Calculated properties

We ran r²SCAN on amorphous H42B25N25C8 at 2.007 g/cm³ (remark: a learned potential made the glass) and found that its static k value is 5.46.
When S<sub>0.56</sub>Si<sub>0.24</sub>Ag<sub>0.2</sub> glass is calculated with r²SCAN (remark: a learned potential made the glass), the static k value is 8.74.
When Se<sub>0.58</sub>Te<sub>0.36</sub>As<sub>0.06</sub> glass is calculated with r2SCAN with HSE06's shift (remark: a learned potential made the glass), the RI at 1550 nm is 3.641.
We ran r²SCAN on Fe<sub>0.72</sub>B<sub>0.14</sub>Co<sub>0.14</sub> glass (remark: a learned potential made the glass) and found that its density is 7.584 g/cc, its average coordination number Z is 12.3, its average bond length is 2.499 Å and its ΔE<sub>form</sub> is 0.0539 eV per atom.